Simulation summary

| formula | symmetry | functional | result |
|---|---|---|---|
| Au₄In₂Sr₃ | No. 12 | r2SCAN | ρλ product along the least favorable axis 34.7 ×10⁻¹⁶ Ω m² |
| As₂RhY₂ | No. 194 | r2SCAN | mean Bader charge on yttrium atoms 1.82 e; mean Bader charge on rhodium atoms -0.91 e; mean Bader charge on arsenic atoms -1.37 e |
| Co₂La₅Zn₂ | No. 64 | r2SCAN | ρλ product along the least favorable axis 31.3 ×10⁻¹⁶ Ω m² |
| Sc3CoIr2 | Cmmm | r2SCAN | average volume of scandium atoms by Bader partitioning 9.8 Å³; average volume of cobalt atoms by Bader partitioning 18.7 Å³; average volume of iridium atoms by Bader partitioning 24.6 Å³ |
| C₈H₉NO₆ | No. 7 | HSE06 | calculated band gap E_g 4.06 eV |
| BeGa₂I₄ | No. 8 | r2SCAN+rVV10 | electron DOS effective mass 1.1 m_e; CB effective density of states at 300 K 3e+19 per cm³; energy separation to the next conduction band 0.57 eV; effective mass of holes 0.82 m_e; effective hole mass for density of states calculations 0.93 m_e; N_v at 300 K 2.2e+19 per cm³ |
| CoIr₂Rh₉ | No. 123 | r2SCAN with spin–orbit coupling | magnetocrystalline anisotropy coefficient 0.98 MJ/m³; magnetic anisotropy ΔE 1.0 meV per magnetic atom |
| ClIV | No. 12 | r2SCAN+U+rVV10 | atomic volume 28.3 Å^3/atom |